Calculated properties

crystal	symmetry	theory	remark	E − E(NiAs-type) [meV/atom]
gallium arsenide	-	r²SCAN	doubtful: it includes the strain energy of another functional's geometry	-439.1
zinc-blende technetium mononitride	-	TPSS	doubtful: it includes the strain energy of another functional's geometry	120.3
ScTe	P63mc	PET-OMAD-S (machine-learned potential)	-	518.9
zirconium nitride	P-6m2	MACE-MPA-0 (machine-learned potential)	-	40.59